First-principles data

disordered RuO$_2$ on Ru(0001) with an OH density of 3.8 nm⁻² (ruthenium native-oxide model), bis(ethylcyclopentadienyl)ruthenium adsorbed on a full inhibitor layer of acetic acid (bound by AcOH + OH* → C2H3O2* + H2O; 3.8 per nm²), surface cell area 1.57 nm², p = 10 Pa; transition-state theory on rev-vdW-DF2//r2SCAN+rVV10 (remark: not checked against measurements; its electronic state is in doubt; one patch of a glass that a learned potential made; with estimated vibrations); log10 of the equilibrium fractional coverage by the intact molecule, ignoring reactions (250 °C): -6.3
clean TiN(100), reaction [C2H6N]* + RuCpEt(CO)2 → [C2H6N]Ru(C5H5)Et(CO)* + CO (RuCpEt(CO)2 = dicarbonyl(cyclopentadienyl)(ethyl)ruthenium) at a full inhibitor layer of bis(dimethylamino)dimethylsilane (bound by SiMe2(NMe2)2 → SiC4H12N* + C2H6N*; 1.1 per nm²), less one molecule per cell,, 1.78 nm² supercell; r2SCAN+rVV10 (remark: an unconfirmed saddle); Bader charge of the reacting N atom at the transition state: -1.08 e; Bader charge of the reacting Ru atom at the transition state: 0.83 e; Bader charge of the reacting C atom at the transition state: 0.85 e